First-principles data

Task: estimate the r²SCAN ΔSCF on r²SCAN+rVV10 geometries result for a surface Hf atom (bonded to 6 O, and to O of the adsorbate; 1.8 Å below the adsorbate-free surface's top heavy atom) beside intact adsorbed EtCOOH on hydroxylated monoclinic HfO2(-111) surface (2.3 terminal OH/nm², 2.3 bridging OH/nm²) (coverage 0.76 per nm²) (remark: its lab check passed, but had no case like this; its calibration, in a metal, may not carry over; at best metastable, as a reacted form is lower; less sure for a transition metal in a compound).
Answer: Hf 4f7/2 XPS binding energy referred to the vacuum level of the surface before adsorption and calibrated to a single measured peak 21.53 eV

Q: What does rev-vdW-DF2 give for side-chain bond scission in cyclo[C(C(CH3)2)CHCHC(CH3)CHCH]* to form cyclo[C(C(CH2)(CH3))CHCHC(CH3)CHCH]* and H* on Ru(0001) (remark: this method missed its lab check)?
A: The energy barrier for the surface reaction from the adsorbed initial state is 0.64 eV.

Q: What does DD-RSH-CAM give for interstitial Ag in ZnInGaO4 in R3m (remark: a lower state may be missing; a further charge may be stable; this method missed its lab check)?
A: The most positive stable charge is 3 e and the lower limit of the stable charge states is 0.00 e.

Q: What does LAK + defect scattering theory give for a substitutional Y atom in columbium in No. 229?
A: The specific residual resistivity (dilute limit) is 4.32 μΩ cm per at.%.

Task: estimate the r²SCAN+rVV10 result for a cluster of 5 Ag atoms on a WSe2 monolayer (lowest flat-lying form) (remark: the program warned about an electronic state; the flat form isn't level).
Answer: minimum Ag-Ag interatomic distance in the cluster 2.66 Å, d_min to surface Se 2.74 Å, total Bader charge of the cluster 0.23 e, Hirshfeld-partitioned net spin moment on the supported cluster 0.5 μ_B and cluster–support adhesion energy, E_adh (gas-phase cluster fixed in the adsorbed geometry as reference, positive for binding) 1.94 eV

Q: What does PBEsol ΔSCF on HSE06 geometries give for the mean line of the regular O atoms inside the amorphous SiO2 on the channel's upper face in a stack of HfO2 on Si(001) with a nitrided SiO2 interfacial layer (remark: one small model of the interface)?
A: The E_B(O 1s) relative to the Si VBM, calibrated with one experimental line is 532.21 eV.

Task: estimate the r²SCAN+rVV10 result for Si0.5Ge0.5(100)-(2×1) with one H on each dimer atom, after exchanging 3.3 H per nm² for F (1.23 nm² cell) (remark: one random arrangement of the alloy).
Answer: Bader charge state (average net charge) of newly added F attached to 1 Si -0.88 e and average F-Si distance for added F with 1 bonded Si neighbors 1.609 Å

Task: estimate the rev-vdW-DF2 result for the loss of one F atom from adsorbed MoOF3 to the Mo(110) surface, leaving MoOF2* and F* (remark: this method missed its lab check).
Answer: energy barrier for the surface reaction from the adsorbed initial state 0.44 eV

Q: What does optB88-vdW//rev-vdW-DF2 give for a layer of adsorbed O atoms on Si/Ti-terminated C54 TiSi2(131) (lattice parameters a < b < c) (1.11 nm² cell) (remark: not checked against measurements; the surface itself rearranges; at best metastable in rev-vdW-DF2; may be far too high, as forms that rebuild the surface were set aside)?
A: The average formation energy per adsorbate at a coverage of 16.3 nm⁻², relative to gas-phase O2 is -3.99 eV.

Q: What does optB88-vdW//r²SCAN+rVV10 give for the reaction O-H* + MoCl5 → O-MoCl4* + HCl at a full inhibitor layer of (dimethylamino)trimethylsilane (bound by SiMe3(NMe2) + H* → SiC3H9* + C2H7N; 2.0 per nm²), less one molecule per cell, on β-Si3N4(0001) with 6.0 OH and 6.0 NH per nm² (1.50 nm² cell) (remark: not checked against measurements; from a constrained structure, not a true saddle; the slab has a lower form)?
A: The transition-state energy relative to the separated reactants is -0.39 eV, the energy barrier with respect to the adsorbed state is 1.07 eV and the TS energy on the inhibited surface relative to that on the uninhibited surface, each at its best site is -0.37 eV.

Task: estimate the RPBE//rev-vdW-DF2 result for cleavage of hydrogen from surface-bound AlHI2, with AlI2 and H both staying adsorbed, on Al3Ta(110) terminated by aluminum (remark: the top lies below the separated reactants or products).
Answer: energy barrier for the surface reaction from the adsorbed initial state 0.55 eV and E_TS − E(gas-phase reactant) -1.17 eV

Task: estimate the r²SCAN ΔSCF on r²SCAN+rVV10 geometries result for a surface Pd atom (bonded to 9 Pd, and to O of the adsorbate; 0.1 Å above the adsorbate-free surface's top heavy atom) beside the adsorbed product of the step MoO2Cl2 → MoO2Cl* + Cl* on Pd(111) (clean surface) (coverage 0.95 per nm²) (remark: its lab check passed, but had no case like this; the product may have lower forms).
Answer: E_B(Pd 3d5/2) (E_F = 0, calibrated to one experimental line) 335.05 eV, Pd 3d5/2 CLS relative to the substrate component -0.03 eV, Pd 3d5/2 BE shift from the substrate line (initial-state part only) -0.07 eV and Pd 3d5/2 core-level shift from the substrate line (final-state part only) 0.04 eV

Task: estimate the DFT-r2SCAN result for interstitial O in dinickel silicide in No. 62 (remark: not checked against measurements).
Answer: defect formation energy relative to the lowest-energy O site at the Ni-rich limit where a native defect becomes spontaneous 0.00 eV, defect formation energy relative to the lowest-energy O site at the Si-rich limit where a native defect becomes spontaneous 1.04 eV and relative formation energy of O (most stable site = 0) at chemical potentials midway between the two limits 0.48 eV

Task: estimate the LDA on r²SCAN+rVV10 geometries result for a free-standing brookite TiO2 nanosheet with (100) faces and 6 cation layers (indexed on a 9.2 × 5.4 × 5.1 Å cell, with 1 × (O replaced by 2 Cl) on each face per 28 Å² cell) (remark: not checked against measurements).
Answer: surface energy (mean of both faces, relative to the crystal and free HCl and H2O at 0 K) 0.65 J m-2, energy of the exchange reaction between the bare film and HCl, evolving H2O, per O replaced by 2 Cl (negative if exothermic) -0.970 eV and absolute vacuum-level difference between the two surfaces 0.00 eV

Q: What does DFT-r2SCAN give for an O vacancy near the interface of SiO2 on the polar faces of 4H-SiC (3.5 Å into the amorphous SiO2 from interface 1, the Si face, (0001), of 4H-SiC against SiO2, total charge 0, reaction: Si-Si + H2 → Si-H + H-Si) (remark: one path at one site in one model; not checked against measurements)?
A: The energy of the reaction-path starting point relative to the neutral site and H2 at infinite separation is 0.26 eV, the E_TS − E(site⁰) − E(H2, gas) is 1.95 eV and the relative energy of the final state (zero: separated neutral site and H2 gas molecule) is -1.03 eV.

Task: estimate the DFT-r2SCAN result for the lithium nickel phosphide LiNi2P2 in No. 139 (r2SCAN structure).
Answer: ⟨v_F⟩ 4.69 ×10⁵ m/s

Q: What does optB88-vdW//rev-vdW-DF2 give for Mo(ads) on tetragonal MoSi2(112), Si-terminated (remark: the same calculation in rev-vdW-DF2 missed its lab check)?
A: The formation energy against Mo(s) is 0.71 eV.

Task: estimate the DFT-HSE06 result for the vacancy-vacancy pair (v_O–v_Al) in theta-aluminum(III) oxide (in its lowest form at each charge) (remark: the supercell may bias an open shell's anisotropy; not checked against measurements).
Answer: P_min (q = +1, E_F at VBM), lowest principal value of the elastic dipole tensor P_ij (P > 0 for expansion) -5.3 eV, P_2 (principal elastic dipole components ordered P_1 ≤ P_2 ≤ P_3, positive = expansive), q = +1, E_F = E_VBM -0.8 eV and elastic dipole tensor, max. principal value (q = +1, E_F at VBM, > 0 for expansion) 3.2 eV

Task: estimate the a collision-limit estimate on r²SCAN-D4//PBE0-D3(BJ) result for the gas-phase reaction Nb(tBu)Cl4 → NbCl4 + tBu (remark: not checked against measurements).
Answer: log10(k∞,max/s⁻¹) at 200 °C 8.1, log10(k∞,max/s⁻¹) at 300 °C 10.1 and log10(k∞,max/s⁻¹) at 400 °C 11.5

Task: estimate the RPBE//r²SCAN+rVV10 result for the reaction H(g) → H(surface) on rearranged form of bare β-Ga2O3(010), after adsorbing 7.3 H per nm² (1.37 nm² cell) (remark: not checked against measurements; a rebuilt layer, which a real surface needn't reach).
Answer: integral reaction energy at this coverage, averaged from zero coverage -2.63 eV

Q: What does DFT (LDA) give for zincblende GaN with 12.5% Sc cation substitution (stress-free, one quasi-random Ga42Sc6N48 cell) (remark: not checked against measurements)?
A: The ΔE vs. wurtzite (B4) is 25.3 meV per formula unit.

Task: estimate the harmonic transition-state theory on optB88-vdW//rev-vdW-DF2 result for the reaction CH2OH* → CH2* + OH* on Si/Ti-terminated Ti5Si3(0001) (remark: the same calculation in rev-vdW-DF2 missed its lab check on barriers; the program warned about an electronic state).
Answer: log10(k_f/s⁻¹) at 200 °C 12.3, log10(k_f/s⁻¹) at 300 °C 12.5 and log10(k_f/s⁻¹) at 400 °C 12.6

Task: estimate the LAK on r²SCAN geometries result for an O atom (bonded to 2 In and 1 Zn; 3.39 Å from the defect) (the lower in coupling of 2 such) at an O vacancy (charge +2; the missing O was bonded to 4 In; nearest metals In at 2.1 Å, In at 2.2 Å, In at 2.6 Å, In at 2.9 Å and In at 3.5 Å) in In-Ga-Zn oxide (amorphous, 2:1:1 metal atomic ratio) (remark: such values missed their lab check; a learned potential made the glass).
Answer: ¹⁷O quadrupole coupling constant (C_Q) 3.10 MHz

Task: estimate the scalar-relativistic Hartree-Fock result for a neutral Ne atom interacting with a neutral Ru atom in vacuum (lowest electronic state found, classical scattering by the repulsive part of the potential, by centre-of-mass energy) (remark: not checked against measurements).
Answer: cross section for momentum transfer at an energy of 100 eV 3.18 Å², cross section for momentum transfer at an energy of 300 eV 1.81 Å², cross section for momentum transfer at an energy of 1000 eV 0.914 Å² and cross section for momentum transfer at an energy of 3000 eV 0.430 Å²

Task: estimate the ωB97M-V without VV10//ωB97X-D3(BJ) result for gaseous InEtCl (name: chloro(ethyl)indium) (remark: not checked against measurements).
Answer: static isotropic electronic polarizability α_iso 13.1 Å3

Task: estimate the DFT-r2SCAN result for O at the Σ11 (113)[1-10] symmetric tilt grain boundary in fcc Ir (one solute atom per 0.86 nm²) (remark: only its sign was checked against measurements).
Answer: Rice-Wang ΔW_sep per solute, most favorable free-surface site on either side of the fracture (< 0 embrittling) -3.75 eV and solute-induced change in work of separation, with the solute at its most stable site on either fracture surface -0.70 J m-2

Q: What does r²SCAN with semicore states give for an In atom (bonded to 5 O at 2.00 to 2.22 Å) in In-Ga-Zn oxide (amorphous, 2:2:1 metal atomic ratio) (defect-free, quenched sample 1) (remark: such values missed their lab check, which had only other elements; a learned potential made the glass)?
A: The quadrupole coupling constant C_Q of ¹¹⁵In is 257 MHz.

Task: estimate the B3LYP-D4/C-PCM result for the fourth intermediate in the aqueous cleavage of the Si-N bond of Si(NH2)2F-NHSiH3 (a cluster model of silicon nitride) by HF with HCl (3 further explicit waters, etchant at 1 mol/L, its parts already together, associative path; at this point: adduct).
Answer: Si-N bond distance (bond to the leaving group) 1.932 Å, length of the new Si-O bond 1.721 Å and ∠(new bond, bond to LG) 88 deg

Task: estimate the r²SCAN+rVV10 result for an N atom (bonded to 2 C and Si; one of 3 alike) of gaseous tris(dimethylamino)(methyl)silane (SiMe(NMe2)3) (isolated molecule).
Answer: bond distance R(N–C) 1.45 Å and bond distance R(N–Si) 1.72 Å

Q: What does HSE06 on r²SCAN geometries give for an O atom (bonded to 1 In, 1 Ga and 2 Zn; to 1 In, 1 Ga and 1 Zn without the defect; 3.72 Å from the defect) at an O vacancy holding two H (charge 0; as two H on metals; the missing O was bonded to 2 In and 2 Zn; nearest metals Zn at 2.1 Å, Zn at 2.2 Å, In at 2.2 Å, In at 2.5 Å and Zn at 3.5 Å) in In-Ga-Zn oxide (amorphous, 1:1:2 metal atomic ratio) (remark: such values missed their lab check; a learned potential made the glass)?
A: The ¹⁷O quadrupole coupling constant (C_Q) is 1.24 MHz.

Task: estimate the detailed balance with unit sticking on r²SCAN+rVV10//rev-vdW-DF2 result for CH3Cl adsorbed on the Al-terminated θ-CuAl2(001) surface (remark: the same calculation in rev-vdW-DF2 missed its lab check on binding energies).
Answer: log10 of the rate constant for desorption in s⁻¹ at 200 °C 11.3, log10 of the rate constant for desorption in s⁻¹ at 300 °C 11.8 and log10 of the rate constant for desorption in s⁻¹ at 400 °C 12.0

Q: What does harmonic transition-state theory on optB88-vdW//rev-vdW-DF2 give for the reaction CH3CHC(O)CHCHC* → CH2CHC(O)CHCHC* + H* on Rh(211) (remark: the same calculation in rev-vdW-DF2 missed its lab check on barriers)?
A: The log10(k_f/s⁻¹) at 200 °C is 9.5, the log10(k_f/s⁻¹) at 300 °C is 10.0, the log10(k_f/s⁻¹) at 400 °C is 10.4 and the lg(k_rev/s⁻¹) at 300 °C, site-normalised, unit coverages is 6.4.